Computed values

orthorhombic calcium bromide, +0.5% uniaxial strain along [010]
functional: PBEsol
lowest zone-center optical phonon frequency (negative if imaginary): 36.86 cm^-1
mean electronic dielectric constant ε∞: 3.314
n∞ (orientational average): 1.820

BaO6PbTi2 in Pmm2
functional: MS2
remark: doubtful
CBM effective mass: 0.73 mₑ

O7ScSi2Y in C2, +1.6% biaxial strain in the (100) plane
functional: RPBE
remark: doubtful
directionally averaged hole effective mass (harmonic mean): 3.325 mₑ

ordered Sn0.875Si0.125 in Cm, +1.5% biaxial strain in the (001) plane
functional: PBEsol
DOS within ~0.2 eV of EF: 0.086 states/eV per atom
strain energy per atom: 3.645 meV atom⁻¹
mean in-plane stress σ∥ (positive = tensile): 1.161 GPa

Cu3Au-type Pt3Zn, +1% uniaxial strain along [001]
functional: PBEsol
DOS within ~0.2 eV of EF: 0.900 states/eV per atom
strain energy per atom: 0.561 meV atom⁻¹
applied uniaxial stress (σ > 0 for tension): 1.392 GPa

NbS3TeW in P3m1, -2% biaxial strain in the (0001) plane
functional: PBE+D3(BJ)
V/N: 19 Å^3/atom

AgCl in F-43m, +1% uniaxial strain along [110]
functional: PBE
lowest zone-center optical phonon frequency (negative if imaginary): 117.4 cm^-1

ordered Mg0.375Zn0.625O in P3m1, +3% uniaxial strain along [1-100]
functional: PBEsol
calculated energy gap: 1.0 eV

FeHSe2 in Pnnm, -2% biaxial strain in the (001) plane
functional: PBE
total magnetic moment per atom: 0.2 μ_B/atom

ordered Sn0.5Si0.5O2 in P2, -0.75% uniaxial strain along [010]
functional: PBEsol
strain energy per atom: 0.174 meV atom⁻¹
applied uniaxial stress (σ > 0 for tension): -0.209 GPa

FeNbP in F-43m
functional: r²SCAN+rVV10
V/N: 14 Å^3/atom

AuPt3 in Pm-3m
functional: r²SCAN
bulk elastic modulus: 235 GPa

Ni4GeSi3 in Pm
functional: r²SCAN
remark: doubtful: it includes the strain energy of another functional's geometry
ΔEf: -0.4 eV atom⁻¹

diamond cubic Si in Fd-3m
functional: r²SCAN
density: 2.305 g/cm^3
mean nearest-neighbour (NN) spacing: 2.360 Å
lattice constant a: 5.449 Å
⟨d⟩ from the Si site to its 4 NNs: 2.360 Å
experimental value: density 2.33 g/cm³ (cubic, 298 K), a = 5.43 Å (face-centred cubic)

spinel zinc indate, -1% uniaxial strain along [111]
functional: PBE
remark: doubtful
directionally averaged hole effective mass (harmonic mean): 1.657 mₑ

Ru2TiW in P4/mmm
functional: PBE
ΔEf: -0.3 eV atom⁻¹